1. baddeleyite-type hafnia, H interstitial defect adjacent to a N-for-O substitution (H_i–N_O), on O bonded to 3 Hf at 2.08 Å on average, magnetization 1 μB per cell at charge +3 and 0 μB per cell at charge +2, not the lowest-energy form at charge +2: HISS (remark: one charge is never the lowest (negative U); it has rearranged away from the named sites; the pair isn't bound at some charges; this method missed its lab check) E(+3/+2) - E_VBM 2.59 eV, E_CBM - E(+3/+2) 3.98 eV
2. anatase (titanium dioxide), C interstitial defect (C_i): DD-RSH-CAM (remark: a lower state may be missing; not converged with the cell's size; this method missed its lab check) E(+4/+3) - E_VBM 3.80 eV, E_CBM - E(+4/+3) 0.86 eV